LDA gives a thin film exposing the (110) face of Ni₂MnSi (around 8 Å in thickness) a density of states within about 0.2 eV of the Fermi energy of 0.614 states/eV per atom, a near-EF spin polarization of -8.18 % and a highest spin moment of any atom of 3.550 μB. PBE gives a (0001)-oriented surface of C40 niobium disilicide [P6₄22, #181] (8.8 Å thick film) a density of states within about 0.2 eV of the Fermi energy of 0.793 states/eV per atom. BLYP predicts that the (110) surface of TiFeSb [F-43m] (10.4 Å film) has a density of states within about 0.2 eV of the Fermi energy of 0.972 states/eV per atom, a near-EF spin polarization of -17.24 % and a highest spin moment of any atom of 1.864 μB. r2SCAN predicts that a (010)-oriented surface of NiFeB₂ [Pmc2₁, #26] (11.8 Å thick film) (remark: doubtful) has a density of states within about 0.2 eV of the Fermi energy of 0.613 states/eV per atom.